When the gas-phase dissociative electron attachment e⁻ + CHF2CF2CHF2 → CHF2CF2CF2⁻ + H (parent molecule: 1,1,2,2,3,3-hexafluoropropane) is calculated with PBE0-D3(BJ)//ωB97X-D3(BJ) (remark: not checked against measurements), the thermochemical threshold energy at 0 K is 2.51 eV.
We ran r2SCAN-D4//ωB97X-D3(BJ) on the gas-phase ion-pair process e⁻ + AsH(NH2) → AsH⁺ + NH2⁻ + e⁻ (remark: not checked against measurements) and found that its thermochemical threshold energy at 0 K is 11.92 eV.